Computed values

crystal & case & method & remark & initial-state chemical shift of the C 1s binding energy with respect to the defect-free host, averaged over 2 atoms located 2.7 Å from the center of the defect [eV] & initial-state chemical shift of the carbon 1s binding energy for one atom 3.7 Å from the centre of the defect, referenced to the perfect lattice [eV] & C 1s binding energy shift from the defect-free crystal in the initial-state approximation, for one atom 4.0 Å from the defect centre (lower value of 2 site types at this distance) [eV] & initial-state C 1s core-level shift (CLS, binding-energy scale) from pristine bulk for one atom in the shell 4.0 Å from the defect center, higher in value of the shell's 2 site classes [eV] & initial-state chemical shift of the carbon 1s binding energy for one atom 4.1 Å from the centre of the defect, referenced to the perfect lattice [eV] & initial-state chemical shift of the C 1s binding energy with respect to the defect-free host, averaged over 2 atoms located 4.3 Å from the center of the defect [eV] \\
\hline
4H-SiC & V$_\text{C}$-O$_\text{C}$ pair, 4H polytype, charge 0, on the C site with 4 Si at 1.89 Å and the C site with 4 Si at 1.88 to 1.90 Å & r2SCAN & such values missed their lab check & -0.08 & 0.15 & 0.15 & 0.31 & 0.19 & 0.18 \\